{"formula": "Ba₂CaPd₄Ge₃", "sg": "P4̄m2, no. 115", "xc": "DFT (r2SCAN)", "permittivity at 633 nm (ε1)": -4.6, "permittivity at 633 nm (ε2)": 9.2}
{"formula": "K2TiHF7", "sg": "P21/m", "xc": "DFT (r2SCAN)", "quadrupole coupling size (H) [MHz]": 0.218, "highest NQR line (H) [MHz]": 0.164}
{"formula": "Sc₄C₂BiAs", "sg": "P6̄m2, no. 187", "xc": "DFT (r2SCAN)", "unscreened plasma energy of free electrons [eV]": 4.53, "least unscreened plasma energy over polarisations [eV]": 0.17, "lowest plasmon [eV]": 13.55, "sunlight absorbed by an opaque piece [%]": 48, "daylight through a 10 nm film [%]": 29, "width of hyperbolic range [eV]": 0.49}
{"formula": "TmNi₄B", "sg": "P6/mmm, no. 191", "xc": "DFT (r2SCAN)", "elastic constant (C11) [GPa]": 294, "elastic constant (C12) [GPa]": 110, "elastic constant (C13) [GPa]": 124, "elastic constant (C33) [GPa]": 334, "elastic constant (C44) [GPa]": 77.7}
{"formula": "Ti6FeNi5", "sg": "P2/m", "xc": "DFT (r2SCAN)", "electrons per atom (filled shells, Ti 3d)": 2.9, "band centre from the Fermi level (filled shells, Ti 3d) [eV]": -2.21, "electrons per atom (filled shells, Fe 3d)": 6.9, "band centre from the Fermi level (filled shells, Fe 3d) [eV]": -2.01, "electrons per atom (filled shells, Ni 3d)": 8.8, "band centre from the Fermi level (filled shells, Ni 3d) [eV]": -2.52}
{"formula": "C₁₁H₈IN₃O₂", "sg": "P1̄, no. 2", "xc": "r2SCAN+rVV10", "electron effective mass [electron masses]": 6.90}
{"formula": "IrVI₆", "sg": "P3̄1m, no. 162", "xc": "r2SCAN+U+rVV10", "magnetic moment [μB per atom]": 0.00}
{"formula": "CsCuMnSe₃", "sg": "P2₁/m, no. 11", "xc": "r2SCAN+rVV10", "plasma frequency [eV]": 1.53, "rms Fermi velocity [×10⁵ m/s]": 2.07, "resistivity times mean free path [×10⁻¹⁶ Ω m²]": 52.0, "lowest plasma frequency [eV]": 0.52, "highest plasma frequency [eV]": 2.11, "resistivity times mean free path along best axis [×10⁻¹⁶ Ω m²]": 29.0}
{"formula": "VCoNiIr", "sg": "Pmmm, no. 47", "xc": "DFT (r2SCAN)", "electrons per atom (filled shells, V 3d)": 3.9, "band centre from the Fermi level (filled shells, V 3d) [eV]": -2.93, "electrons per atom (filled shells, Co 3d)": 7.8, "band centre from the Fermi level (filled shells, Co 3d) [eV]": -2.66, "electrons per atom (filled shells, Ni 3d)": 8.8, "band centre from the Fermi level (filled shells, Ni 3d) [eV]": -2.43}
{"formula": "CaMgVF₆", "sg": "P3̄1c, no. 163", "xc": "r2SCAN+U", "distance to the next valence band of its spin [eV]": 0.00}
{"formula": "K₂Os₃WO₁₂", "sg": "Cm, no. 8", "xc": "r2SCAN shifted to the HSE06 gap", "refractive index at 589 nm (at 8° from a)": 2.42, "refractive index at 589 nm (along b)": 1.89, "refractive index at 589 nm (nearly perpendicular to the ab plane)": 2.17}
{"formula": "CaCuAlGe₂", "sg": "I4̄m2, no. 119", "xc": "DFT (r2SCAN)", "quadrupole coupling size (Cu) [MHz]": 7.21, "highest NQR line (Cu) [MHz]": 3.61, "field gradient Vzz (Al) [×10²¹ V/m²]": -0.74, "field gradient's asymmetry (Al)": 0.00, "quadrupole coupling size (Al) [MHz]": 2.62, "highest NQR line (Al) [MHz]": 0.787}
{"formula": "MnInWO6", "sg": "P42nm", "xc": "r2SCAN+U", "magnetic moment [μB per atom]": 0.44}
{"formula": "Ag₂AuSiTe₄", "sg": "I4̄2m, no. 121", "xc": "r2SCAN+rVV10", "electrons per atom (filled shells, Ag 4d)": 9.8, "band centre from the Fermi level (filled shells, Ag 4d) [eV]": -4.22, "electrons per atom (filled shells, Au 5d)": 9.7, "band centre from the Fermi level (filled shells, Au 5d) [eV]": -3.91, "electrons per atom (filled shells, Si 3p)": 2.5, "electrons per atom (filled shells, Te 5s)": 1.8}
{"formula": "La₁₂In₃Bi", "sg": "P4/mmm, no. 123", "xc": "DFT (r2SCAN)", "states at the Fermi level [per eV per atom]": 1.24}
{"formula": "Na₄U₃RuN₈", "sg": "R3̄m, no. 166", "xc": "DFT (r2SCAN)", "field gradient Vzz (Ru) [×10²¹ V/m²]": -14.6, "field gradient's asymmetry (Ru)": 0.00, "quadrupole coupling size (Ru) [MHz]": 162, "highest NQR line (Ru) [MHz]": 48.7}